Calculations on P diffusion within the Σ5 symmetric tilt grain boundary with (210) boundary plane and [001] tilt axis in fcc Rh with RPBE (remark: the same calculation in r2SCAN missed its lab check) yield a Q = E_f + Em along [001] (E_f = 0 if no defect must form) of 1.29 eV, a Q = E_f + Em along [1-20] (E_f = 0 if no defect must form) of 1.55 eV, an activation energy difference relative to bulk diffusion, along the easiest direction of -0.61 eV and a Qgb − Qv + E_seg (minimum over directions, E_seg < 0 for segregation) of -2.45 eV.

With r2SCAN, we obtain for S diffusion along the Σ7 (21-30)[0001] symmetric tilt grain boundary in hcp Ru (remark: this method missed its lab check; may depend on the cell's width) a Q = E_f + Em along [4-510] (E_f = 0 if no defect must form) of 3.31 eV, an activation energy difference relative to bulk diffusion, along the easiest direction of -1.75 eV and a Qgb − Qv + E_seg (minimum over directions, E_seg < 0 for segregation) of -4.20 eV.